Computed values

* isolated slab with 6 metal-atom layers built from bulk antipolar Pbca ZrO₂ in the (001) orientation, 10.1 × 5.3 × 5.1 Å cell setting, -1.5% equibiaxial strain, adsorbate-free: r²SCAN+rVV10 (remark: the same calculation in HSE06 missed its lab check; the k-mesh can miss a band edge) ionisation potential from the bulk valence band maximum averaged over the two faces 7.16 eV
* SiH₂Br(a) → SiHBr(a) + H(a) on the Mo(110) facet: harmonic transition-state theory on r²SCAN+rVV10//rev-vdW-DF2 (remark: the same calculation in rev-vdW-DF2 missed its lab check on barriers) log10 of the forward rate constant in s⁻¹ at 200 °C 12.7, log10 of the forward rate constant in s⁻¹ at 300 °C 12.8, log10 of the forward rate constant in s⁻¹ at 400 °C 12.9, log10 of the reverse rate constant in s⁻¹ at 300 °C, per site at unit coverages 7.9
* F_i in a-Ga-Zn-O (Ga:Zn = 1:2), fluoride when the charge is -1, F bridging Ga, Zn and Zn at 1.95, 2.32 and 2.35 Å respectively, Fermi level at the CB minimum, chemical potential set by ½F₂: DD-PBE0 (remark: a learned potential made the glass; not checked against measurements; one site in one model) defect formation energy E^f[X^q] for q = -1 -3.61 eV
* 2H-aluminum nitride, Ge_{N}, N↑ − N↓ equivalent to 3 μB at q = +2 and 2 μB at q = +1: DD-r²SCAN (remark: such values missed their lab check) Franck–Condon energy EFC in final charge state +2, from the ground-state geometry of initial charge state +1 0.76 eV, electron–phonon coupling strength (Huang–Rhys factor) in charge state +2, from the geometry of charge state +1 16, effective harmonic phonon energy of the q = +2 potential energy curve in the +2/+1 configuration coordinate diagram 39 meV, Franck–Condon energy EFC in final charge state +1, from the ground-state geometry of initial charge state +2 0.80 eV, electron–phonon coupling strength (Huang–Rhys factor) in charge state +1, from the geometry of charge state +2 17, effective harmonic phonon energy of the q = +1 potential energy curve in the +2/+1 configuration coordinate diagram 40 meV
* amorphous indium gallium zinc oxide with an atomic ratio of In:Ga:Zn = 2:2:1, O atom (bonded to 1 In, 1 Ga and 1 Zn; 2.03 Å from the defect) at interstitial H (charge -1; as a hydroxyl; nearest metals Zn at 2.5 Å, In at 2.7 Å, Zn at 2.7 Å, In at 3.0 Å and Ga at 3.1 Å): r²SCAN (remark: such values missed their lab check; a learned potential made the glass; metals trap two of the electrons, and in HSE06 such forms are almost never as stable as charge +1) ¹⁷O NMR quadrupolar coupling parameter C_Q 4.34 MHz, EFG tensor asymmetry 0.36
* bare Cu(111), C atom (bonded to H and 2 N) of intact adsorbed imidazole, coverage 1.14 per nm²: RPBE ΔSCF on r²SCAN+rVV10 geometries (remark: its lab check passed, but had no case like this) Fermi-referenced C 1s XPS binding energy calibrated to a single measured peak 286.35 eV
* gas-phase ligand-exchange reaction Ni(CH₂CHCH₂)₂ + AlH₃ → NiH(CH₂CHCH₂) + AlH₂(CH₂CHCH₂): r²SCAN-D4//ωB97X-D3(BJ) (remark: not checked against measurements) TS enthalpy at 298 K relative to separated reactants (singlet pathway, step 2 of 2) -105.8 kJ mol⁻¹
* monoclinic hafnium oxide (space group P2₁/c), F_{O}–C_{O} pair, ground-state configuration in each charge state: HSE06 (remark: the pair may not be bound; an unsure charge correction; not checked against measurements) dε(+4/+2)/dP, referenced to the VBM 2 meV/GPa, pressure coefficient of the energy separation from the (+4/+2) level up to the CBM -2 meV/GPa
* clean Si0.5Ge0.5(001)-2×1, strained to the lattice of Si (−2.0%), reaction PH3(g) → PH2* + H* (dissociative adsorption) at the two atoms of one dimer (bare Si and bare Si), 2.36 nm² cell: HSE06-D3(BJ)//r²SCAN+rVV10 (remark: r2SCAN+rVV10 missed its lab check on barriers; one random arrangement of the alloy) Ea from the adsorbed state 0.97 eV, ΔETS with reactants at infinite separation as reference -0.53 eV, reverse activation barrier Ea(rev) 1.80 eV
* near-interfacial V_O in an amorphous ZrO₂/Al₂O₃ bilayer, both layers amorphous, layer: amorphous ZrO₂, distance from interface 2: 4.1 Å, bonded atoms: 3 Zr: HSE06 (remark: one site in one model) M_tot (spin) for charge state +2 0.00 μ_B, shortest Zr···Zr separation across the vacancy, charge state +2 3.67 angstrom
* cubic scandium oxide (space group Ia-3), Vac_{Sc}, charge state -3, at the Sc site with 6 O neighbors at 2.12 Å: r²SCAN (remark: such values missed their lab check, which had only other elements) Sc 2p ΔBE (initial state, defective minus perfect crystal, 6-atom average at 3.2 Å from the defect center) -0.97 eV, Sc 2p ΔBE (initial state, defective minus perfect crystal, 4-atom average at 3.7 Å from the defect center) -0.82 eV
* the gas-phase dissociative ionization e⁻ + Ru(EtCp)2 → Ru(EtCp)⁺ + EtCp + 2 e⁻: B2GP-PLYP-D3(BJ)//ωB97X-D3(BJ) (remark: not checked against measurements) thermochemical threshold Eth(0 K) 11.70 eV
* single oxygen vacancy with 2 extra H near the amorphous SiO₂/amorphous InGaZnO₄ heterointerface (model 2), 0.5 Å into the a-SiO₂ from interface 2: r²SCAN (remark: one site in one model; includes a wider rearrangement of the stack; the passivant doesn't stay bonded at the defect; not checked against measurements) energy required to remove 2 H as free atoms, with EF at the VBM of amorphous InGaZnO₄ 8.18 eV, total binding energy with respect to 2 isolated H atoms (positive = stable), Fermi level at the middle of the a-InGaZnO₄ band gap 6.67 eV
* gas-phase dissociation Hf(NH2)(NMe2)⁺ → Hf(NMe2) + NH2⁺: ωB97M-V//ωB97X-D3(BJ) (remark: not checked against measurements) ΔE of dissociation at 0 K 9.40 eV
* a single Ta adatom on hydroxylated α-Al2O3(0001), with 15.3 bridging OH per nm², unreacted with the surface: rev-vdW-DF2 (remark: the same calculation in r2SCAN+rVV10 missed its lab check; rests on an intact structure that is metastable against reacting with the surface) atomic binding energy to the surface, referenced to the atom in vacuum (positive if bound) 1.46 eV
* loss of one H from SiHOC(CH₃)(CHC(CH₃)(O))* to form SiOC(CH₃)(CHC(CH₃)(O))* and H* on Si-terminated NiSi₂(111): RPBE//rev-vdW-DF2 activation energy from the adsorbed reactant 0.71 eV
* low-quartz SiO₂ (0001) surface covered with geminal silanols at 9.7 OH groups per nm², etch step (*O)SiF3 + Cl2(g) → *OCl + SiClF3(g) (Cl2 breaking the last Si-O back bond; once the site has reacted with 1 HF), 1.44 nm² surface cell: HSE06-D3(BJ)//r²SCAN+rVV10 with a CCSD(T) cluster correction (remark: r2SCAN+rVV10 missed its lab check on barriers; a lower path may exist) Ea (from the adsorbed state) 3.58 eV, saddle-point energy relative to the separated-reactant asymptote 3.39 eV, reverse activation energy relative to the adsorbed products 2.15 eV, overall Ea (max. rise from any state to a later one, incl. desorption) 3.58 eV
* Ir(hfac)(CO)2 adsorbed on Ir(211), hfac: hexafluoroacetylacetonate: rev-vdW-DF2 (remark: this method missed its lab check; some starts fell apart, so it may be short-lived) adsorption energy, with more negative values meaning stronger binding -4.20 eV, formation energy w.r.t. Ir(s) + CH₄(g) + H₂O(g) + HF(g) + H₂(g) 9.96 eV
* titanium aluminide (TiAl) (space group P4/mmm), N bound to the Ti vacancy, N neighboring 2 Al and 3 Ti, vacancy creation included, reference states: N₂(g) for added N, elemental titanium for removed Ti: PBEsol on rescaled r²SCAN geometries (remark: not checked against measurements; run without spin, though r2SCAN would give the crystal moments; a site further from the vacancy may bind it more) solution energy E_sol excluding zero-point energy -0.46 eV, solution energy E_sol with r²SCAN ZPE -0.44 eV
* amorphous indium gallium zinc oxide with an atomic ratio of In:Ga:Zn = 3:1:2, Ga atom (bonded to 4 O; to 5 O without the defect; 2.33 Å from the defect) at an O vacancy holding one H (charge +1; as H on metal; the missing O was bonded to 2 In, 1 Ga and 1 Zn; nearest metals Zn at 2.0 Å, In at 2.1 Å, Ga at 2.3 Å, In at 2.5 Å and Zn at 3.2 Å): r²SCAN (remark: such values missed their lab check; a learned potential made the glass) NQCC C_Q for Ga-71 18.4 MHz, EFG tensor asymmetry 0.79
* Co₃Si (space group P6₃/mmc): rev-vdW-DF2 formation energy -0.3 eV/atom
* interstitial H in amorphous InGaZnO4 of low density (5.24 g/cm³), mean over 3 sites with 1 In + 1 Ga + 1 Zn around the hydroxyl's O, Fermi level at the conduction band minimum, against ½H2: HSE06 (remark: a learned potential made the glass; not checked against measurements) defect formation energy E^f[X^q] for q = +1 -0.55 eV
* gaseous [InH2(vinyl)]2: PBE0-D3(BJ) magnitude of the dipole moment 1.03 D, HOMO energy, E_HOMO -7.63 eV, computed HOMO-LUMO energy gap 6.27 eV, ZPVE 286.7 kJ mol⁻¹, standard molar entropy at 298 K 442 J/(mol K), ω of the strongest IR band (harmonic) 1201 cm-1
* one K atom on a free-standing octahedral (1T) HfS₂ monolayer missing one S atom from the upper face and a nearest S atom from the lower face: RPBE on r²SCAN+rVV10 geometries (remark: the same calculation in r2SCAN+rVV10 missed its lab check) depth of the deepest binding site below the free-atom energy (positive if bound) 2.09 eV, ETS (through-sheet penetration, free atom = 0) 0.77 eV, energy at the most stable site relative to an adatom on the pristine sheet 0.24 eV, energy of the penetration transition state referenced to the adatom on the pristine sheet 3.10 eV
* amorphous indium gallium zinc oxide with an atomic ratio of In:Ga:Zn = 10:1:1, Ga atom (bonded to 4 O; to 5 O without the defect; 2.22 Å from the defect) at an O vacancy (charge 0; the missing O was bonded to 2 In and 1 Ga; nearest metals In at 1.7 Å, In at 1.8 Å, Ga at 2.2 Å, In at 3.6 Å and Zn at 3.8 Å): r²SCAN (remark: such values missed their lab check; a learned potential made the glass; it may ionize in a larger cell) NQCC C_Q for Ga-71 15.7 MHz, EFG tensor asymmetry 0.88
* rock salt Al0.75Sc0.25N with Zn on 2.08% of the cation sites and O on 2.08% of the anion sites, stress-free, one quasi-random Al35Sc12ZnN47O cell: r²SCAN (remark: not checked against measurements) lattice parameter a 4.181 angstrom
* Chevrel-phase TlMo₆Se₈, geometry optimized at the r²SCAN level: HSE06 Sharvin conductance per unit area through the (0001) plane 0.146 ×10¹⁵ S/m², Sharvin conductance per unit area through the (10-10) plane 0.149 ×10¹⁵ S/m², Sharvin conductance per unit area through the (11-20) plane 0.149 ×10¹⁵ S/m², Sharvin conductance per unit area through the (10-11) plane 0.143 ×10¹⁵ S/m²
* additional F atom in a-TiSi, averaged over supercells, no ZPE correction: r²SCAN (remark: not checked against measurements; a site's energy may be too low, if the glass itself settled; a most stable site has a host atom moved to another place, and a lower one may have been missed; a learned potential made the glass) lowest site solution energy per atom referenced to gaseous F₂ -3.31 eV
* ligand exchange [Pt(H₂O)₄]²⁺ + C₂H₄NO₂⁻ ⇄ [Pt(C₂H₄NO₂)(H₂O)₂]⁺ + 2 H₂O in aqueous medium, ligand, in any protonation state: glycinate: r²SCAN-D4/SMD//B3LYP-D4 with no outer waters (remark: the same calculation in ωB97M-V/SMD missed its lab check; the method's mean absolute error on like measurements is 8.8 log units) log10 of the complex formation constant at 25 °C 32.7
* a parallel bilayer of WS2 in AbA AbA stacking, at -2% biaxial strain, sites lettered from the bottom, anions in capitals: r²SCAN+rVV10 (remark: not checked against measurements) total energy referenced to the AbA BcB-stacked structure 61.40 meV per unit cell, vertical separation between the closest atomic planes of neighboring layers 3.717 angstrom
* Ca/Zr co-doped rocksalt AlN with 4.17% Ca and 4.17% Zr on the cation sites, zero pressure, one Al₄₄Ca₂Zr₂N₄₈ SQS: HSE06 on r²SCAN+rVV10 geometries (remark: this method missed its lab check) computed band gap Eg (counting any defect levels) 3.8 eV
* osbornite (titanium nitride), Vac_{Ti}–Re_{Ti} pair, at the global minimum of its migration energy profile: RPBE (remark: a rival form or path lies close; not checked against measurements) lowest principal elastic dipole moment (positive sign: defect expands the lattice) -4.6 eV, median of the three elastic dipole tensor eigenvalues (positive when the crystal tends to expand) -4.6 eV, highest principal component of the elastic dipole tensor, P_max (positive for expansion of the host) -3.1 eV